Simulation summary

Task: estimate the r2SCAN-D4//ωB97X-D3(BJ) result for gaseous La(SH)2⁻ (singlet, anion of: bis(sulfanyl)lanthanum) (remark: a ground state's spin is unsure).
Answer: electronic energy difference (triplet minus singlet) -0.07 eV

Task: estimate the HSE06 on r2SCAN+rVV10 geometries result for the P21/c monoclinic phase of Hf0.5Zr0.5O2 with Ti dopants occupying 6.25% of cation sites (-1% biaxial strain relative to the polar phase's (111) plane, lowest-energy orientation for this phase, one Hf15Zr15Ti2O64 SQS cell) (remark: not checked against measurements; the monoclinic phase is strongly distorted).
Answer: calculated band gap E_g (counting any defect levels) 5.0 eV

Task: estimate the PBEsol + Boltzmann transport with a constant mean free path result for HfSn (P213) (r2SCAN structure) (remark: the same calculation in r2SCAN missed its lab check; the lattice has imaginary phonons at 295 K in one or more functionals).
Answer: 1/(e·abs(mean R_H)) at 295 K 2.89 ×10²² cm⁻³ and Hall mobility per nm of mean free path at 295 K 1.38 cm² V⁻¹ s⁻¹

Q: What does r2SCAN+rVV10 give for one H2O molecule in BPSG (Si28B6P4O75 model, Si:B:P = 14:3:2) (TS at the diffusion bottleneck of one supercell, ring containing 6 Si, 3 B, 1 P and 10 O, centred 1.98 Å from the nearest atom of the undistorted network, closest approach H···O 1.77 Å) (remark: the glass is a bond-switching model)?
A: The Bader charge q_mol of the molecule is 0.00 e, the bond length (maximum over the molecule's bonds) is 0.972 Å, the maximum displacement magnitude among the glass matrix atoms is 0.59 Å and the strain energy of the glass network is 0.42 eV.

Q: What does LAK on r2SCAN geometries give for a hydroxyl's O at interstitial H (charge -1; with two electrons trapped on metals) in amorphous indium zinc oxide with an atomic In:Zn ratio of 1:2 (remark: such values missed their lab check; a learned potential made the glass; most sites may ionize in a larger cell; some sites include a lasting rearrangement of the glass; most sites are probably less stable than at charge +1)?
A: The mean magnitude of the ¹⁷O quadrupolar coupling constant C_Q over 8 sites is 5.66 MHz, the smallest absolute ¹⁷O NQCC (C_Q) of 8 oxygen sites is 3.69 MHz, the ¹⁷O NMR quadrupolar coupling magnitude abs(C_Q), highest of 8 sites is 6.92 MHz and the SD (1σ) of abs(C_Q) for ¹⁷O over 8 sites is 1.14 MHz.

Task: estimate the r2SCAN on HSE06 geometries result for the vacancy-O pair (Vac_Si–O_i) in Si (charge +1, spin 1/2, about C2v symmetry, nucleus: Si with 4 Si at 2.35 to 2.37 Å, 3.63 Å from the atom with the most spin, mean of 4 alike) (remark: the isotropic part lacks core polarization).
Answer: isotropic ²⁹Si hyperfine parameter A_iso -19.8 MHz and ²⁹Si dipolar hyperfine coupling T (A∥ = a_iso + 2T) -1.85 MHz

Task: estimate the PBEsol + Landauer transport result for the asymmetric 48.6° grain boundary (2 -5 0)/(-14 -1 8) (Σ87) in fcc Ir (remark: the same calculation in r2SCAN missed its lab check).
Answer: RA 0.613 fΩ m², mean electron reflection probability 55.8 % and Landauer G/A 0.9097 ×10¹⁵ S/m²

Task: estimate the r2SCAN result for Co at the coincidence interface of Cu(111) with Ta-terminated rock-salt TaN(111) (one solute atom per 0.72 nm², matched at 13:9 surface cells, rotated by 13.9°, TaN strained by -2.3% and -2.3%) (remark: not checked against measurements; an idealized interface, with no sites tried inside the TaN; the partner has distorted).
Answer: lowest segregation energy, referenced to a substitutional site in bulk Cu (negative values favour segregation) -0.28 eV

Q: What does PBEsol + Landauer transport give for Co at the Σ5 (210)[001] symmetric tilt grain boundary in fcc Rh (dopant on Rh site, 1.24 dopant atoms/nm²) (remark: the same calculation in r2SCAN missed its lab check on pure metals' clean boundaries; what a magnetic solute adds depends strongly on the functional; may not be converged)?
A: The additional specific resistance due to the solute is 0.029 fΩ m², the RA is 0.346 fΩ m², the mean electron reflection probability is 44.8 % and the Landauer G/A is 1.293 ×10¹⁵ S/m².

Task: estimate the scalar-relativistic ωB97M-V result for the Cs–Pb pair (neutral atoms, isolated) (lowest-energy electronic solution found, vs. two non-interacting atoms) (remark: not checked against measurements).
Answer: interaction energy ΔE_int at 0.9 Å 617.5 eV, interaction energy ΔE_int at 1 Å 395.1 eV and interaction energy ΔE_int at 1.1 Å 257.6 eV

Task: estimate the harmonic transition-state theory on optB88-vdW//rev-vdW-DF2 result for loss of one H atom from adsorbed SiHBr to the surface, forming SiBr* and H*, on Si-terminated NbSi2(10-12) (remark: the same calculation in rev-vdW-DF2 missed its lab check on barriers).
Answer: log10 of the forward rate coefficient in s⁻¹ at 200 °C 13.0, log10 of the forward rate coefficient in s⁻¹ at 300 °C 13.0, log10 of the forward rate coefficient in s⁻¹ at 400 °C 13.1 and log10 of the reverse rate constant in s⁻¹ at 300 °C, per site at unit coverages 9.2

Q: What does r2SCAN give for interstitial O at the coincidence interface of tetragonal MoSi2(110) with N-terminated TiN(111) (one solute atom per 0.71 nm², matched at 4:9 surface cells, rotated by 0.1°, TiN strained by 0.9% and 0.6%) (remark: not checked against measurements; an idealized interface, with no sites tried inside the TiN)?
A: The most negative segregation energy from an interstitial site in bulk MoSi2 (negative if segregation is favoured) is -3.62 eV.

Task: estimate the CCSD(T)//ωB97X-D3(BJ) result for the gas-phase dissociation BMe(NH2)2 → B(NH2)2 + CH3 (remark: not checked against measurements).
Answer: D_0 4.46 eV

Q: What does r2SCAN with HSE06 band edges give for an As atom occupying an O lattice site (As_O) in α-TeO2 (#92) (remark: such peaks were too low in GaN; this method missed its lab check on levels)?
A: The photoluminescence peak energy for radiative recombination of a valence-band hole with the defect in charge state -1 is 1.66 eV.

Task: estimate the HSE06 result for an interstitial Ru atom (Ru_i) in monoclinic ScAl7N8 (#8) (atomically ordered alloy) (remark: a lower state may be missing; not converged with the cell's size; less sure for a partly filled d or f shell; a charge may not be stable; the host's gap may be too narrow; this method missed its lab check).
Answer: ε(0/-) − E_v 3.61 eV and E_c − ε(0/-) 1.77 eV

Q: What does ωB97M-V//ωB97X-D3(BJ) give for the YBr2⁺ + NH2 + 2e⁻ channel in electron ionization of gas-phase YBr2(NH2) (remark: not checked against measurements)?
A: The minimum energy thermochemically required for the reaction at 0 K is 10.94 eV.